{"compound": "Ba2LaTaO6", "space_group": "R-3", "system": "(0001) biaxial strain, ε = -3%", "method": "r2SCAN+D3(BJ)-ATM", "E_strain [meV per atom]": 19.78, "mean biaxial stress (tension positive) [GPa]": -6.171}
{"compound": "Mg2Cd3S5", "space_group": "R-3m", "system": "+2% equibiaxial strain in (10-10), other strain components zero", "method": "PET-OMAD-S+D3(BJ) (machine-learned potential)", "E_strain [meV per atom]": 8.636, "mean biaxial stress (tension positive) [GPa]": 3.638}
{"compound": "Zr3S2Se4", "space_group": "P-3m1", "system": "(0001) biaxial strain, ε = -1%", "method": "GFN1-xTB (tight binding)", "remark": "doubtful: it relaxed to a cell whose proportions differ from the given one's by over 8%", "E_strain [meV per atom]": 1.460, "mean biaxial stress (tension positive) [GPa]": -1.026}
{"compound": "Sr2SiF8", "space_group": "C2/m", "system": "+3% uniaxial strain parallel to [001]", "method": "TM", "E_strain [meV per atom]": 3.672, "uniaxial tensile stress (negative in compression) [GPa]": 3.223}
{"compound": "AlB2N3", "space_group": "Imm2", "system": "uniaxial ε_[010] = -1.5%, ε⊥ = 0", "method": "GGA-PBEsol", "E_strain [meV per atom]": 3.585, "uniaxial tensile stress (negative in compression) [GPa]": -10.52}
{"compound": "Ge3Si", "space_group": "R3m", "system": "(0001) biaxial strain, ε = -1%", "method": "GGA-PBEsol", "E_strain [meV per atom]": 2.547, "mean biaxial stress (tension positive) [GPa]": -1.886}
{"compound": "Ta3Nb3As3Sb2P", "space_group": "C2", "system": "(001) biaxial strain, ε = -0.75%", "method": "r²SCAN", "E_strain [meV per atom]": 2.487, "mean biaxial stress (tension positive) [GPa]": -2.924}
{"compound": "GaAlB2N4", "space_group": "Amm2", "system": "+1.6% equibiaxial strain in (001), other strain components zero", "method": "PET-OMAD-S (machine-learned potential)", "E_strain [meV per atom]": 7.383, "mean biaxial stress (tension positive) [GPa]": 8.722}
{"compound": "LiCa2AgBr6", "space_group": "R3", "system": "+1.5% uniaxial strain along [1-100]", "method": "r²SCAN", "E_strain [meV per atom]": 0.477, "uniaxial tensile stress (negative in compression) [GPa]": 0.353}
{"compound": "BaPdCuGa", "space_group": "R3m", "system": "(0001) biaxial strain, ε = -3%", "method": "r²SCAN", "remark": "doubtful", "E_strain [meV per atom]": 19.93}
{"compound": "KRhSe2", "space_group": "R3m", "system": "(0001) biaxial strain, ε = +3%", "method": "PET-OMAD-S (machine-learned potential)", "E_strain [meV per atom]": 14.05, "mean biaxial stress (tension positive) [GPa]": 3.328}
{"compound": "ZrSnO4", "space_group": "I-4m2", "system": "(001) biaxial strain, ε = +2.4%", "method": "rigid-ion Morse (force field)", "E_strain [meV per atom]": 20.27, "mean biaxial stress (tension positive) [GPa]": 9.513}
{"compound": "Cd5S4Se", "space_group": "Cm", "system": "+4.5% uniaxial strain parallel to [010]", "method": "Stillinger-Weber (force field)", "E_strain [meV per atom]": 14.87, "uniaxial tensile stress (negative in compression) [GPa]": 4.096}
{"compound": "SiC", "space_group": "C2/m", "system": "-3.6% uniaxial strain parallel to [100]", "method": "TPSS", "E_strain [meV per atom]": 18.30, "uniaxial tensile stress (negative in compression) [GPa]": -14.89}
{"compound": "anatase TiO2", "space_group": "I41/amd", "system": "(001) biaxial strain, ε = -1.6%", "method": "GFN1-xTB (tight binding)", "E_strain [meV per atom]": 3.596, "mean biaxial stress (tension positive) [GPa]": -3.499}
{"compound": "orthorhombic LaTaO4", "system": "+2% uniaxial strain parallel to [010]", "method": "r²SCAN", "E_strain [meV per atom]": 1.988, "uniaxial tensile stress (negative in compression) [GPa]": 2.297}
{"compound": "GaAl5N5P", "space_group": "P3m1", "system": "(0001) biaxial strain, ε = +2%", "method": "MACE-MPA-0 (machine-learned potential)", "E_strain [meV per atom]": 8.672, "mean biaxial stress (tension positive) [GPa]": 5.782}
{"compound": "InGaZnO4", "space_group": "R3m", "system": "-2% uniaxial strain parallel to [0001]", "method": "GGA-PBEsol", "E_strain [meV per atom]": 2.596, "uniaxial tensile stress (negative in compression) [GPa]": -3.497}
{"compound": "InGa4As2Sb3", "space_group": "Imm2", "system": "+2% equibiaxial strain in (001), other strain components zero", "method": "r²SCAN", "E_strain [meV per atom]": 8.375, "mean biaxial stress (tension positive) [GPa]": 2.327}
{"compound": "SrNiSi", "space_group": "P4/nmm", "system": "+0.5% biaxial strain in the (001) plane", "method": "CHGNet 0.3.0 (machine-learned potential)", "remark": "doubtful: it relaxed to a cell whose proportions differ from the given one's by over 8%", "E_strain [meV per atom]": 0.319, "mean biaxial stress (tension positive) [GPa]": 0.379}
{"compound": "RbAlPH", "space_group": "P63mc", "system": "+3% equibiaxial strain in (0001), other strain components zero", "method": "r²SCAN", "E_strain [meV per atom]": 14.42, "mean biaxial stress (tension positive) [GPa]": 3.309}
{"compound": "GaBiO4", "space_group": "Cmmm", "system": "+4.5% shear strain between [100] and [001]", "method": "SCAN", "E_strain [meV per atom]": 4.840, "shear stress [GPa]": 2.944}
{"compound": "PtNiCuAl3", "space_group": "P3m1", "system": "-1.2% uniaxial strain parallel to [1-100]", "method": "EAM (force field)", "E_strain [meV per atom]": -1.513, "uniaxial tensile stress (negative in compression) [GPa]": 2.194}
{"compound": "Sn3TeSe5", "space_group": "R3", "system": "(0001) biaxial strain, ε = -0.75%", "method": "r2SCAN+rVV10+SOC", "E_strain [meV per atom]": 1.185, "mean biaxial stress (tension positive) [GPa]": -0.927}